the transition state for inward diffusion of F at Ti5Si3(0001) with mixed Si/Ti termination (F coverage 2.1 × 10¹⁴ cm⁻², lowest-energy adsorption site ↔ lowest-energy subsurface site no deeper than 2.15 Å) was studied in rev-vdW-DF2, where its vibrational frequency of F in the fixed host (lower of two modes across the path) equals 409 cm⁻¹ and its vibrational frequency of F in the fixed host (higher of two modes across the path) equals 409 cm⁻¹.

Within r2SCAN with semicore states, an O atom (bonded to 3 In at 2.07 to 2.14 Å) in amorphous In-Zn oxide (In:Zn = 1:1) (defect-free, quenched sample 6) (remark: such values missed their lab check; a learned potential made the glass) is found to have a quadrupole coupling C_Q of ¹⁷O of 5.09 MHz.